DFT results

| Formula | Space group | Theory | Result |
|---|---|---|---|
| Sr2MnZrSe5 | Cmc21 | r2SCAN+rVV10 | energy above hull 22 meV/atom; cohesive energy 4.75 eV/atom; density 5.10 g/cm³ |
| Ba2FeV2O9 | P21/m | r2SCAN+U | mean Bader charge (Ba) 1.68 e; mean Bader charge (Fe) 2.00 e; mean Bader charge (V) 2.25 e; mean Bader charge (O) -1.10 e |
| Sr2Pd3PtAs4 | P-4m2 | r²SCAN | electrons per atom (filled shells, As 4p) 3.8; band centre from the Fermi level (filled shells, As 4p) -3.71 eV |
| Ba3Au4Al4 | I-43m | r²SCAN | interband ε2 (0.5 eV) 51; interband ε2 (0.75 eV) 44; interband ε2 (1 eV) 41; interband ε2 (1.25 eV) 23; interband ε2 (1.5 eV) 23; interband ε2 (2 eV) 13 |
| Y2Ni4Ga3 | Cmce | r²SCAN | reflectance (450 nm) 48 %; reflectance (550 nm) 55 %; reflectance (633 nm) 58 %; reflectance (650 nm) 58 % |
| Mg2SeS | P3m1 | r2SCAN+SOC | valence split off energy 0.30 eV; valence spin splitting 0.00 meV; conduction spin splitting 0.00 meV |
| K2PtO3 | P63/mcm | r²SCAN | energy above hull 0.0 meV/atom; cohesive energy 3.88 eV/atom; density 6.03 g/cm³; formation energy with spin-orbit coupling -1.246 eV/atom |
| Ni4Zn | I4/m | r²SCAN | field gradient Vzz (Ni) -1.50 ×10²¹ V/m²; field gradient's asymmetry (Ni) 0.46; quadrupole coupling size (Ni) 5.87 MHz; highest NQR line (Ni) 3.04 MHz; field gradient Vzz (Zn) 0.24 ×10²¹ V/m²; field gradient's asymmetry (Zn) 0.00 |
| KNa2NpF6 | R3 | r²SCAN | electron density of states mass 0.98 m_e; effective density of conduction states at 300 K 2.4e+19 per cm³; distance to the next conduction band of its spin 0.28 eV; distance to the conduction bottom of the other spin 0.21 eV; hole density of states mass 17 m_e; effective density of valence states at 300 K 1.7e+21 per cm³ |
| TiCuAl | P-62m | r²SCAN | nearest neighbours (Cu–Al) 2.45 Å; nearest neighbours (Ti–Cu) 2.65 Å |
| Ag2Au5Zn2In | P4/mbm | r²SCAN | computed band gap 0.00 eV |
| K4Sn9 | P21/c | r²SCAN | electrons per atom (filled shells, K 3p) 6.0; band centre from the valence band top (filled shells, K 3p) -14.94 eV; electrons per atom (filled shells, Sn 5s) 1.6; band centre from the valence band top (filled shells, Sn 5s) -6.14 eV; electrons per atom (filled shells, Sn 5p) 2.6; band centre from the valence band top (filled shells, Sn 5p) -1.86 eV |
| Ti2CrCo | Fm-3m | r²SCAN | formation energy -0.10 eV/atom |
| FeV3(PO4)6 | R3 | r2SCAN+U | electron effective mass 9.00 m_e |
| Sc2Ni9Sn | P4/mmm | r²SCAN | absorption of a small sphere in water (400 to 700 nm) 14 μm²/μm³; absorption of a small sphere in water (700 to 1350 nm) 3.3 μm²/μm³ |
| Sc6Pt5In | Cmmm | r²SCAN | resistivity times mean free path along worst axis 14.0 ×10⁻¹⁶ Ω m² |